DFT results

Ca3S8SnSr3 in R-3m, electrons
functional: r²SCAN + SOC
peak thermoelectric power factor per relaxation time at 300 K: 2.5 ×10¹⁰ W/(m K² s)
peak thermoelectric power factor per relaxation time at 600 K: 6.7 ×10¹⁰ W/(m K² s)
peak thermoelectric power factor per relaxation time at 900 K: 12 ×10¹⁰ W/(m K² s)

ordered In0.125Ga0.875N in Cm
functional: DFT (r2SCAN)
orientation-averaged linear expansion coefficient α(300 K): 4.0 10⁻⁶/K
mean CLTE, 300 K to 1000 K: 5.5 10⁻⁶/K
fully quasi-harmonic thermal expansion coefficient at 300 K: 4.1 10⁻⁶/K
Gruneisen constant at 300 K: 0.88
rate of pressure rise with temperature at constant volume at 300 K: 2.2 MPa/K
zero-point volume expansion: 0.68 % of volume

BiO6Sr2V in Cmc21
functional: DFT (r2SCAN)
root mean square displacement (RMSD) of V along the crystallographic a axis at 298 K: 0.092 Å
rms displacement u_rms of V along [010] at T = 298 K: 0.091 Å
u_rms,∥c(V, 298 K): 0.082 Å
root mean square displacement (RMSD) of O along the crystallographic a axis at 298 K: 0.116 Å
rms displacement u_rms of O along [010] at T = 298 K: 0.121 Å
u_rms,∥c(O, 298 K): 0.106 Å

AgCuO4V in Pnma
functional: DFT (r2SCAN)
formation energy per atom: -1.53 eV per atom

BaCoO6Te in C2
functional: r²SCAN+U and HSE06
highest polar longitudinal optical phonon frequency: 720 cm-1

CaCsN3O6 in R3, holes
functional: r²SCAN + SOC
remark: The holes are so heavy that they may hop rather than move in bands, which the calculation assumes
Seebeck coefficient at 600 K and a carrier concentration of 1e+18 cm⁻³: 835 μV K⁻¹
Seebeck coefficient at 600 K and a carrier concentration of 1e+19 cm⁻³: 637 μV K⁻¹
Seebeck coefficient at 600 K and a carrier concentration of 1e+20 cm⁻³: 438 μV K⁻¹
Seebeck coefficient at 600 K and a carrier concentration of 1e+21 cm⁻³: 239 μV K⁻¹

Ge2Te3 in P-31m
functional: r²SCAN+rVV10
average on-site force constant of Ge: 114 N/m
average on-site force constant of Te: 82 N/m

delafossite CuO2Pr
functional: DFT (r2SCAN)
ion-clamped dielectric constant: 4.63
ionic dielectric constant: 7.11
optical index n: 2.15
birefringence: 0.142
normal-incidence reflectivity from ε∞: 0.134
electronic polarizability αe: 9.25 Å³ per formula unit

AgLaSnTe3 in P21/m
functional: r²SCAN+rVV10
formation energy per atom: -0.88 eV per atom

B2GdLi3O6 in P21/c, temp. 300 K
functional: DFT (r2SCAN)
lattice contribution to the thermal conductivity parallel to a: 3.6 W/mK
lattice thermal conductivity κl in the b direction: 3.2 W/mK
lattice thermal conductivity along the c axis: 2.9 W/mK

SrBOF3 in P21/c, at 300 K
functional: DFT (r2SCAN)
frequency below which phonons contribute 50% of κL in 100 nm grains: 105 cm-1
frequency below which phonons contribute 90% of κL in 100 nm grains: 537 cm-1

Ca2CuO3 in Immm
functional: PBEsol+U
band center of the strongest IR absorption: 491 cm-1
integrated intensity of the strongest infrared absorption band: 822 km/mol
total integrated IR intensity: 3641 km/mol
highest polar longitudinal optical phonon frequency: 706 cm-1